First-principles data

crystal, space group, theory, result
Cu2Ca3O4Cl2, "I4/mmm, No. 139", r2SCAN+U, O quadrupolar coupling magnitude 6.13 MHz; frequency of the uppermost O NQR line 1.81 MHz; chlorine electric field gradient (Vzz) -0.40 ×10²¹ V/m²; Cl-site field-gradient asymmetry parameter 0.00; Cl quadrupolar coupling magnitude 0.795 MHz; frequency of the uppermost Cl NQR line 0.398 MHz
Pt2MoTa, "P4/mmm, No. 123", r2SCAN meta-GGA, average volume of tantalum atoms by Bader partitioning 12.7 Å3; average volume of molybdenum atoms by Bader partitioning 13.9 Å3; average volume of platinum atoms by Bader partitioning 17.9 Å3